DFT results

Mg5BeS3Te3 [Cm] was studied in PBEsol, where its electron effective mass equals 0.23 mₑ.
Within r2SCAN+D3(BJ), In2GaP2Sb [Imm2] is found to have an electron effective mass of 0.06 mₑ.
Within r2SCAN, a free-standing 2D crystal of Sn2ZnO3 [Pmn21] (layer number N = 1) is found to have an electron effective mass of 0.57 mₑ.
SnGeSSe [P21/m] was studied in rev-vdW-DF2, where its electron effective mass equals 0.21 mₑ.
zirconium tungstate [P-3m1] was studied in HSE06+D3(BJ), where its electron effective mass equals 0.80 mₑ.
Within r2SCAN+rVV10, LaY5N6 [C2/m] (remark: doubtful) is found to have an electron effective mass of 0.20 mₑ.
Ta2NbVO10 [P-4m2] was studied in PBEsol (remark: doubtful), where its electron effective mass equals 0.64 mₑ.
Within vdW-DF, a sheet of BiSbSeTe2 [Cm] (1 layer) is found to have an electron effective mass of 0.11 mₑ.
Ge2SeTe [Pmc21] was studied in r2SCAN+rVV10, where its electron effective mass equals 0.24 mₑ.
Hf2S3Se [P21/m] was studied in LDA (remark: doubtful), where its electron effective mass equals 0.51 mₑ.
Within rev-vdW-DF2, Cu2TeCl6 [R-3] is found to have an electron effective mass of 0.78 mₑ.
Li4Si2SeS5 [Cm] was studied in HSE06, where its electron effective mass equals 0.57 mₑ.